{"compound": "tetragonal Sr2Au10AlGa", "space_group": "#115", "method": "SevenNet-0 (machine-learned potential)", "ΔE_f [eV per atom]": -0.5}
{"compound": "monoclinic TiGa2F8", "space_group": "#12", "method": "mBEEF", "computed E_g^dir [eV]": 2.596}
{"compound": "YNiAl4Si2", "space_group": "R-3m", "method": "r2SCAN+rVV10", "ΔE_f [eV per atom]": -0.5}
{"compound": "trigonal Hf3S4Te2", "space_group": "#164", "method": "PET-OMat-S (machine-learned potential)", "remark": "doubtful: it includes the strain energy of another functional's geometry", "ΔE_f [eV per atom]": -1.3}
{"compound": "tetragonal GdNi2P2", "space_group": "#139", "system": "uniaxially strained by -1.6% along [100]", "method": "EV93", "net magnetic moment μ [μ_B/atom]": 1.4}
{"compound": "MgPt2Ga", "space_group": "Fm-3m", "method": "MS1", "density of electronic states g(E) within roughly 0.2 eV on either side of the Fermi level [states/eV per atom]": 0.439, "average Fermi velocity [10⁵ m/s]": 7.727}
{"compound": "trigonal MnBeSeTe", "space_group": "#156", "system": "lattice parameters set to ZnBeSeTe values", "method": "PBEsol+DMFT", "maximum PM-phase persistent d-shell moment [μ_B]": 4.448, "largest instantaneous d-shell magnetic moment [μ_B]": 4.495}
{"compound": "C2H4N2S2", "space_group": "P21/c", "system": "at 1 GPa", "method": "r2SCAN+D3(BJ)", "remark": "doubtful", "reciprocal of the direction-averaged inverse hole effective mass [m_0]": 2.531}